Calculated properties

[optB88-vdW//r²SCAN+rVV10] clean Ru(0001) surface, full inhibitor layer of ethanol (bound by EtOH → C2H5O* + ½ H2), surface cell area 1.57 nm², 5.7 molecules nm⁻² (remark: r2SCAN+rVV10 missed its lab check on layers' densities and losses): layer-averaged reaction energy per molecule = -0.84 eV, adsorption reaction energy of the weakest-bound molecule in the layer (negative = exothermic) = -0.64 eV
[RPBE//r²SCAN+rVV10] clean Mo(110) surface, full inhibitor layer of (dimethylamino)trimethylsilane (bound by SiMe3(NMe2) → SiC5H14N* + ½ H2), surface cell area 1.54 nm², 2.0 molecules nm⁻² (remark: r2SCAN+rVV10 missed its lab check on layers' densities and losses): layer-averaged reaction energy per molecule = 0.61 eV, adsorption reaction energy of the weakest-bound molecule in the layer (negative = exothermic) = 0.92 eV